| formula | case | functional | remark | loss of infrared intensity per cell, expressed as that of a single line of equal height [km/mol] |
|---|---|---|---|---|
| clean Mo(110) | loss peak (mostly the antisymmetric stretch of H bonded to Mo and Si; the lower in wavenumber of 2 such) in the infrared difference spectrum (after less before, reacting groups only, field normal to the surface, 20 cm-1 line width) of the step SiH2Cl* → SiH2* + Cl* (earlier: SiH2Cl2 dissociates at its bond to Cl), 1.1 nm² per periodic cell | r²SCAN+rVV10 | not checked against measurements; the product may have lower forms | 1.5 |